Computed values

| Formula | System | Method | Remark | Result |
|---|---|---|---|---|
| gaseous Co(O2CH) | name: (formato)cobalt | binary-encounter-Bethe (BEB) theory on G0W0 levels//ωB97X-D3(BJ) | not checked against measurements | Maxwellian-averaged ionization rate coefficient at an electron temperature of 2 eV 3.8e-16 m³/s; Maxwellian-averaged ionization rate coefficient at an electron temperature of 3 eV 2.5e-15 m³/s; Maxwellian-averaged ionization rate coefficient at an electron temperature of 5 eV 1.4e-14 m³/s; Maxwellian-averaged ionization rate coefficient at an electron temperature of 10 eV 6.6e-14 m³/s |
| gaseous Al(OMe)3 | name: trimethoxoaluminium | binary-encounter-Bethe (BEB) theory on G0W0 levels//ωB97X-D3(BJ) | not checked against measurements | Maxwellian-averaged ionization rate coefficient at an electron temperature of 2 eV 2.7e-16 m³/s; Maxwellian-averaged ionization rate coefficient at an electron temperature of 3 eV 2.6e-15 m³/s; Maxwellian-averaged ionization rate coefficient at an electron temperature of 5 eV 1.9e-14 m³/s; Maxwellian-averaged ionization rate coefficient at an electron temperature of 10 eV 1.1e-13 m³/s |
| gaseous CoCp(NH3) | name: ammine(cyclopentadienyl)cobalt | binary-encounter-Bethe (BEB) theory on Hartree-Fock orbitals with an ωB97M-V threshold | not checked against measurements | Maxwellian-averaged ionization rate coefficient at an electron temperature of 2 eV 1.6e-15 m³/s; Maxwellian-averaged ionization rate coefficient at an electron temperature of 3 eV 7.5e-15 m³/s |
| gaseous Si(NMe2)2(OEt) | name: bis(dimethylamido)(ethoxo)silicon | binary-encounter-Bethe (BEB) theory on G0W0 levels//ωB97X-D3(BJ) | not checked against measurements | Maxwellian-averaged ionization rate coefficient at an electron temperature of 2 eV 1.1e-15 m³/s; Maxwellian-averaged ionization rate coefficient at an electron temperature of 3 eV 7e-15 m³/s; Maxwellian-averaged ionization rate coefficient at an electron temperature of 5 eV 4e-14 m³/s; Maxwellian-averaged ionization rate coefficient at an electron temperature of 10 eV 2e-13 m³/s |
| gaseous Mo(NH2)2 | name: diamidomolybdenum | binary-encounter-Bethe (BEB) theory on G0W0 levels//ωB97X-D3(BJ) | not checked against measurements | Maxwellian-averaged ionization rate coefficient at an electron temperature of 2 eV 1.1e-15 m³/s; Maxwellian-averaged ionization rate coefficient at an electron temperature of 3 eV 5.9e-15 m³/s; Maxwellian-averaged ionization rate coefficient at an electron temperature of 5 eV 2.7e-14 m³/s; Maxwellian-averaged ionization rate coefficient at an electron temperature of 10 eV 1.1e-13 m³/s |
| gaseous TaF4Cl | name: chlorotetrafluorotantalum | binary-encounter-Bethe (BEB) theory on G0W0 levels//ωB97X-D3(BJ) | not checked against measurements | Maxwellian-averaged ionization rate coefficient at an electron temperature of 2 eV 5e-17 m³/s; Maxwellian-averaged ionization rate coefficient at an electron temperature of 3 eV 7.3e-16 m³/s; Maxwellian-averaged ionization rate coefficient at an electron temperature of 5 eV 7.4e-15 m³/s; Maxwellian-averaged ionization rate coefficient at an electron temperature of 10 eV 5.4e-14 m³/s |
| gaseous AuMe(NH3) | name: ammine(methyl)gold | binary-encounter-Bethe (BEB) theory on G0W0 levels//ωB97X-D3(BJ) | not checked against measurements | Maxwellian-averaged ionization rate coefficient at an electron temperature of 2 eV 8.1e-16 m³/s; Maxwellian-averaged ionization rate coefficient at an electron temperature of 3 eV 5.2e-15 m³/s; Maxwellian-averaged ionization rate coefficient at an electron temperature of 5 eV 2.8e-14 m³/s; Maxwellian-averaged ionization rate coefficient at an electron temperature of 10 eV 1.2e-13 m³/s |
| gaseous TiCl3(OtBu) | name: (tert-butoxo)trichlorotitanium | binary-encounter-Bethe (BEB) theory on Hartree-Fock orbitals with an ωB97M-V threshold | not checked against measurements | Maxwellian-averaged ionization rate coefficient at an electron temperature of 2 eV 2.8e-16 m³/s; Maxwellian-averaged ionization rate coefficient at an electron temperature of 3 eV 3e-15 m³/s |
| gaseous SiMe2(vinyl) | name: dimethyl(vinyl)silicon | binary-encounter-Bethe (BEB) theory on G0W0 levels//ωB97X-D3(BJ) | not checked against measurements | Maxwellian-averaged ionization rate coefficient at an electron temperature of 2 eV 7.4e-16 m³/s; Maxwellian-averaged ionization rate coefficient at an electron temperature of 3 eV 4.6e-15 m³/s; Maxwellian-averaged ionization rate coefficient at an electron temperature of 5 eV 2.5e-14 m³/s; Maxwellian-averaged ionization rate coefficient at an electron temperature of 10 eV 1.2e-13 m³/s |
| gaseous Co(NH2)(iPr-amd) | name: amido(N,N'-diisopropylacetamidinato)cobalt | binary-encounter-Bethe (BEB) theory on G0W0 levels//ωB97X-D3(BJ) | not checked against measurements | Maxwellian-averaged ionization rate coefficient at an electron temperature of 2 eV 1.1e-15 m³/s; Maxwellian-averaged ionization rate coefficient at an electron temperature of 3 eV 7.6e-15 m³/s; Maxwellian-averaged ionization rate coefficient at an electron temperature of 5 eV 4.5e-14 m³/s; Maxwellian-averaged ionization rate coefficient at an electron temperature of 10 eV 2.3e-13 m³/s |
| gaseous tBuNHNH2 | name: tert-butylhydrazine | binary-encounter-Bethe (BEB) theory on G0W0 levels//ωB97X-D3(BJ) | not checked against measurements | Maxwellian-averaged ionization rate coefficient at an electron temperature of 2 eV 3.9e-16 m³/s; Maxwellian-averaged ionization rate coefficient at an electron temperature of 3 eV 3.2e-15 m³/s; Maxwellian-averaged ionization rate coefficient at an electron temperature of 5 eV 2.2e-14 m³/s; Maxwellian-averaged ionization rate coefficient at an electron temperature of 10 eV 1.2e-13 m³/s |
| gaseous Si3H8 | name: trisilane | binary-encounter-Bethe (BEB) theory on G0W0 levels//ωB97X-D3(BJ) | not checked against measurements | Maxwellian-averaged ionization rate coefficient at an electron temperature of 2 eV 3.7e-16 m³/s; Maxwellian-averaged ionization rate coefficient at an electron temperature of 3 eV 3.3e-15 m³/s; Maxwellian-averaged ionization rate coefficient at an electron temperature of 5 eV 2.2e-14 m³/s; Maxwellian-averaged ionization rate coefficient at an electron temperature of 10 eV 1.1e-13 m³/s |